## MgAg14Al (space group Amm2, #38), neutral H in an interstitial position, 32-atom cell, from the pure elements
PET-OMAD-S (machine-learned potential) results
formation enthalpy: 0.50 eV